First-principles data

Compound	Space group	Functional	Result
ordered Mg2In2.5Ga0.5	P-1	r²SCAN	mean Mg Bader volume 8.2 Å³; mean In Bader volume 32.9 Å³; mean Ga Bader volume 28.5 Å³
Cs4AuBrF2	I4/mmm	r²SCAN+rVV10	energy above the hull (EAH) 111 meV/atom; atomisation energy per atom 3.22 eV per atom; calculated density 4.70 g/cc; DFT+SOC formation energy -1.928 eV per atom
TiAg2	P4/nmm	r²SCAN	imaginary part of the dielectric constant due to interband transitions at 3 eV 7.1; imaginary part of the dielectric constant due to interband transitions at 5 eV 4.8
RhAuBi4	C2/c	r²SCAN+rVV10	reflectance at 450 nm 56 %; reflectance at 550 nm 56 %; reflectance at 633 nm 58 %; reflectance at 650 nm 58 %
YScIr2Ge4	Immm	r²SCAN	mean interband ε″ (800–2500 nm) 25
BaSnBi2	Cmcm	r²SCAN+rVV10	modulus of rigidity 8.9 GPa; modulus of elasticity in tension 24.9 GPa; Poisson's coefficient ν 0.39; calculated density 8.11 g/cc; K 38.4 GPa; universal anisotropic index 2.7
CaHf(PO4)2	C2/m	r²SCAN	modulus of rigidity 49.7 GPa; modulus of elasticity in tension 121 GPa; Poisson's coefficient ν 0.22; calculated density 4.33 g/cc; K 63.1 GPa; universal anisotropic index 1.0
La4GaSnO	Cmcm	r²SCAN	formation enthalpy -1.36 eV per atom
K2SrU2O7	I4/mmm	r²SCAN+U	V/N 17.3 Å³ per atom
Ba2Pd6SiP	R-3m	r²SCAN	volume-specific absorption cross-section σ_abs/V of a small sphere in H₂O (400–700 nm) 18 μm²/μm³; volume-specific absorption cross-section σ_abs/V of a small sphere in H₂O (700–1350 nm) 7.5 μm²/μm³
CoPtSbO6	P4_2nm	r²SCAN+U	Pugh's ratio B/G 2.26; speed of longitudinal sound waves 6.75 km s⁻¹; speed of sound (transverse waves) 3.56 km s⁻¹; average sound speed v_avg 3.98 km s⁻¹; Debye temperature θ_D 536 K; minimum lattice thermal conductivity 1.6 W/m·K
TiW7	Im-3m	r²SCAN	ħω_p (intraband, unscreened) 5.94 eV; lowest volume plasmon energy E_p 15.96 eV; plasmonic figure of merit −ε′/ε″ at 633 nm 0.13; solar absorptance of an opaque sample 37 %; T_vis of a 10 nm film 19 %; mean interband ε″ (800–2500 nm) 36